DFT results

Q: What does ωB97X-D3(BJ) give for an intermediate complex in the ligand exchange Rh(CH3)3F3 + Al(CH3)3 → Rh(CH3)4F2 + Al(CH3)2F in the gas phase (doublet, whose only reacting bonds are the old Al-C and the new Al-F, off the path) (remark: a species has a lower, rearranged form)?
A: The relative entropy at 298 K and 1 bar (vs. separated reactants) is -143.3 J/(mol K).

Task: estimate the PBE0-D3(BJ)/SMD//B3LYP-D4 result for Si–O scission in SiO2 by F⁻(aq) with NH4⁺(aq) (cluster model: Si(OH)F2-OSi(OH)3) (associative reaction path, 1 M etchant as a preformed complex, 3 added explicit waters) (remark: this method missed its lab check; the change with temperature is unreliable).
Answer: log10 of the per-bond transition state theory rate in s⁻¹ at 80 °C with 1 M preformed etchant complex 2.7

Task: estimate the r²SCAN-D4//ωB97X-D3(BJ) result for the gas-phase protolysis MoCl4 + HBr → MoBrCl3 + HCl (remark: the same calculation in ωB97M-V missed its lab check on transition metals' reaction enthalpies).
Answer: ΔHr(T = 298 K) -6.3 kJ/mol

Task: estimate the r²SCAN+rVV10 result for Y-doped layered hexagonal Al0.67Sc0.33N (16.7% of cation sites, layers held flat) (epitaxial constraint: wurtzite-phase (0001), biaxial strain +2%, single quasirandom configuration, Al24Sc16Y8N48).
Answer: Al effective coordination number 3.8, mean bond length around Al 1.938 Å, Sc effective coordination number 4.6, mean bond length around Sc 2.115 Å, Y effective coordination number 4.7 and mean bond length around Y 2.234 Å

Q: What does dielectric-dependent range-separated hybrid r²SCAN give for the in-layer Ti interstitial in free-standing TiS3 monolayer (remark: depends on the cell's size; the same atoms are lower as another defect; such values missed their lab check)?
A: The (+2/+1) defect level above the top of the valence band is 0.43 eV, the (+2/+1) defect level below the bottom of the conduction band is 1.08 eV and the position of the +2/+1 defect transition level relative to E_vac is -5.60 eV.

Q: What does HSE06 ΔSCF give for an O atom (bonded to 3 Al at 1.75 to 1.87 Å; 2.9 Å from the defect's centre; 2.8 Å into the amorphous Al2O3 from the interface) at an O vacancy (charge +2; 0.8 Å into the amorphous Al2O3 from the interface) in a stack of Al2O3 on the cation-terminated (001) face of In0.5Ga0.5As (remark: atoms' shifts narrowly missed their lab check; one small model of the interface; the alloy is an ordered stand-in; atoms move off their sites)?
A: The O 1s BE shift vs. the same atom without the defect is 1.02 eV.

Task: estimate the ωB97M-V/C-PCM//B3LYP-D4 result for acid-mediated hydrolysis of the silicon–chlorine bond by aqueous H3O⁺ on a halogen-etched silicon surface modeled as a Si(SiH3)3–Cl cluster (no additional explicit waters, 1 M etchant, direct pathway without adduct formation) (remark: this method missed its lab check; with so few waters the separated reactants lie too high, so the etchant seems too reactive).
Answer: free energy of the pre-reaction complex with respect to the isolated reactants at 25 °C 35.8 kJ/mol, ΔGTS vs. isolated reactants (Si–O formation + Si–Cl scission + H transfer, T = 25 °C) 170.3 kJ/mol and G(product complex) − G(separated reactants) at 25 °C 43.5 kJ/mol

Q: What does HSE06 on r²SCAN geometries give for an In atom (bonded to 5 O; to 6 O without the defect; 3.23 Å from the defect) at interstitial H (charge -1; as H on metal; nearest metals In at 1.8 Å, In at 1.9 Å, Zn at 2.9 Å, In at 3.0 Å and In at 3.2 Å) in amorphous ternary oxide containing indium and zinc in a mole ratio of 2 to 1 (remark: such values missed their lab check, which had only other elements; a learned potential made the glass; usually not the lowest form at this charge)?
A: The ¹¹⁵In quadrupolar coupling constant C_Q is -273 MHz.

Task: estimate the BEEF-vdW on rev-vdW-DF2 geometries result for an ordered monolayer of the alcohol C4H10O (R-OH → RO* + ½ H2, R = butyl) on bare Al(111) (3.63 molecules per nm², 1 per cell) (remark: not checked against measurements).
Answer: work function of the unfunctionalized surface 4.29 eV

Q: What does r²SCAN on r²SCAN+rVV10 geometries give for a polar o-phase (Pca21) ZrO2 (111) film with 6 layers of metal ions and vacuum on both sides (polar axis [001], 1×2 slab with 2 OH⁻ added to the positively poled face and 2 H⁺ to the negatively poled face, 2 Zr replaced by La and 1 O removed per 92 Å² cell, La in the outermost cation layer of the positively poled face) (remark: not checked against measurements; sensitive to the arrangement of H)?
A: The Δ[E_vac(+P face) − E_vac(−P face)] on doping is -0.16 eV.

Task: estimate the r²SCAN+rVV10 on rescaled r²SCAN geometries result for chlorine trapped by the molybdenum vacancy in trimolybdenum silicide (Mo3Si) in #223 (Cl with 6 Mo and 3 Si neighbors) (remark: not checked against measurements).
Answer: binding energy of interstitial chlorine to the vacancy excluding ZPE (positive for attraction) 5.97 eV and Cl–vacancy binding energy (relative to interstitial Cl, positive for attraction, with r2SCAN ZPE correction) 5.99 eV

Q: What does HSE06 on r²SCAN geometries give for an In atom (bonded to 6 O; 2.64 Å from the defect) at interstitial H (charge +1; as a hydroxyl; nearest metals Zn at 2.3 Å, Zn at 2.5 Å, Zn at 2.5 Å, In at 2.6 Å and Zn at 2.7 Å) in amorphous In-Zn oxide (In:Zn = 1:2) (remark: such values missed their lab check, which had only other elements; a learned potential made the glass)?
A: The ¹¹⁵In quadrupolar coupling constant C_Q is -338 MHz.